Crystal; Space group; Method; Result
Co6MgAsP3; #38; r²SCAN+SOC; "magnetic anisotropy constant 0.049 MJ/m³; magnetic anisotropy energy 0.0065 meV per magnetic atom"
silver gold bromide (Ag3Au2Br8); #2; r²SCAN+rVV10; "field gradient Vzz (Au) 10.1 ×10²¹ V/m²; field gradient's asymmetry (Au) 0.05; quadrupole coupling size (Au) 134 MHz; highest NQR line (Au) 66.9 MHz"